PET-MAD-S 1.6 (machine-learned potential) predicts that La3ZnIn2 (P-3m1, #164) has a formation energy of -0.51 eV atom⁻¹. DFT (PBEsol) gives a (100)-oriented slab of TbIr2Ge2 (ca. 8 Å thick) an electronic density of states near the Fermi level (within about 0.2 eV) of 1.747 states/eV per atom, a spin polarization ratio near the Fermi energy of -75.11 % and a maximum local spin moment of 5.844 μ_B. TM predicts that chromium dibromide (P4_2/mnm, #136) has a net magnetization of 1.33 Bohr magnetons per atom. SG4 predicts that neutral antisite zinc on the gallium sublattice (ZnGa) in Cu9ZnGa2 (P4/mmm, #123) (48-atom supercell) has an electronic density of states near the Fermi level (within about 0.4 eV) of 0.293 states/eV per atom. DFT (PBEsol) predicts that a (010)-oriented RbBeCl3 surface (Cmc2_1, #36) (film thickness 6.9 Å) has a calculated Eg^dir of 5.401 eV. HSE06 hybrid DFT predicts that a neutral lanthanum monovacancy (VLa) (14-fold site) in La3Ir4P4 (Immm, #71) (33-atom supercell) has an electronic density of states near the Fermi level (within about 0.4 eV) of 0.303 states/eV per atom. PET-OMAD-S (machine-learned potential) predicts that tin replacing bismuth (SnBi) in MgCu4Bi (F-43m, #216) (1-in-4 replacement) has an energy of substitution of -0.57 eV. TASK gives a nanosheet of W2SeTe3 (Pmc2_1, #26) (layer count 3) (remark: doubtful) a conduction band minimum below the vacuum level of 3.14 eV.